Simulation summary

half-Heusler ZrNiGe, temperature: 300 by Boltzmann equation in PET-OMat, on a structure that the potential relaxed and DFT didn't -> relative coherence contribution to the lattice thermal conductivity at 300 K (BTE, machine-learned potential) 0.0 %, 4-phonon scattering normalised by total scattering for heat-transporting modes at 300 K (phonon Boltzmann equation, MLFF) 6 %, phonon MFP at 50% of cumulative κL at 300 K from the Boltzmann transport equation with an MLIP 41.6 nm
Tl2Cu2Sn3Se8 (C2/m), temperature: 300 by Boltzmann equation in PET-MAD, on a structure that the potential relaxed and DFT didn't -> relative coherence contribution to the lattice thermal conductivity at 300 K (BTE, machine-learned potential) 23 %, 4-phonon scattering normalised by total scattering for heat-transporting modes at 300 K (phonon Boltzmann equation, MLFF) 11 %, phonon MFP at 50% of cumulative κL at 300 K from the Boltzmann transport equation with an MLIP 4.9 nm